Simulation summary

We ran r2SCAN meta-GGA on a lead substitutional on tantalum (site 1 of 2) in HfTa2MoC3 (R3m, no. 160) (1 out of 8) and found that its density of states within about 0.4 eV of the Fermi level is 0.226 states/eV per atom.
When the (11-20) face of TaTi2C3 (P-3m1, no. 164) (9.2 Å thick) is calculated with DFT (PBEsol), the surface energy is 3.98 J/m2.
We ran BLYP on Fe2Ru3Co4Ni (Pm, no. 6) (remark: doubtful: it includes the strain energy of another functional's geometry) and found that its formation energy is 0.22 eV/atom.
Experimentally, Si (Fd-3m) has a band gap of 1.1 eV (bulk). We ran GW (G0W0@r2SCAN) on diamond cubic silicon and found that its calculated widest gap near the Fermi level is 1.137 eV and its calculated gap between filled and empty levels is 1.137 eV.
When a vanadium substitutional on gallium in α-gallium nitride (1 out of 24) is calculated with HSE03, the calculated gap between filled and empty levels is 2.014 eV, the net spin moment of the cell is 2 μB and the largest spin moment on one atom is 1.613 μB.
When a neutral strontium-on-calcium antisite in SrCa2Zn2Si2 (R-3m, no. 166) (28-atom supercell, referenced to the pure elements) is calculated with r2SCAN+SOC (remark: doubtful: it includes the strain energy of another functional's geometry), the formation energy is 0.01 eV.
When an arsenic substitutional on silicon in Pt5PbSi (P4/mmm, no. 123) (1 out of 4) is calculated with SG4, the density of states within about 0.4 eV of the Fermi level is 0.251 states/eV per atom.
When KFeAgF6 (C2, no. 5) is calculated with DFT (PBEsol), the volume is 16.8 Å³/atom.
We ran vdW-DF2 on a copper substitutional on iridium (site 1 of 4) in Sc2HfIr9 (P4/mmm, no. 123) (1 out of 18) (remark: doubtful: it includes the strain energy of another functional's geometry) and found that its substitution energy is 0.56 eV.
We ran r2SCAN meta-GGA on a neutral Al vacancy (next to 9 Al and 3 Cu) in CoCuAl3 (R3m) (35-atom cell) and found that its density of states within about 0.4 eV of the Fermi level is 0.454 states/eV per atom, its spin polarisation near the Fermi level is -20.82 %, its net spin moment of the cell is 11.76 μB and its largest spin moment on one atom is 1.725 μB.
When the (101) face of Sn4SbAs2 (I-42m, no. 121) (15.7 Å thick) is calculated with HSE12s (remark: doubtful: it includes the strain energy of another functional's geometry), the surface energy is 0.44 J/m2.
When the (010) face of PbSnSTe (P21/m, no. 11) (4.3 Å thick) is calculated with LAK (remark: doubtful: it includes the strain energy of another functional's geometry), the surface energy is 0.09 J/m2.